Calculated properties

compound	case	theory	remark	result
gas-phase reaction Si(CH3)2(N(CH3)2)2 + cyclo[NHSiH2NHSiH2] → Si(CH3)2(N(CH3)2)(cyclo[NSiH2NHSiH2]) + HN(CH3)2	second reactant: a molecular model of a silazane ring of two Si; surface modeled: silicon nitride	ωB97X-D3(BJ)	a structure keeps a stray imaginary mode	activation entropy at 298 K and 1 bar (from separated reactants, singlet path) -197.4 J/(mol K); zero-point contribution to the activation enthalpy (from separated reactants, singlet path) 9.6 kJ/mol
amorphous Al2O3 with 7.2 OH per 100 Å² of surface	reaction O-H* + MoO2Br2 → O-MoO2Br* + HBr at a full inhibitor layer of aniline (bound by aniline + OH* → C6H6N* + H2O; 4.5 per nm²), less one molecule per cell,, cell footprint 1.11 nm², gas pressure set to 10 Pa	transition-state theory on HSE06-D3(BJ)//r2SCAN+rVV10	not checked against measurements; from a constrained structure, not a true saddle; one patch of a glass that a learned potential made; the products lie above the transition state; the slab has a lower form; with estimated vibrations	log10 of the net rate per site in s⁻¹, ignoring competing reactions (250 °C) -3.9; log10 of the net rate per site in s⁻¹, ignoring competing reactions (400 °C) -3.1; log10 of the net rate per site in s⁻¹, ignoring competing reactions (550 °C) -2.6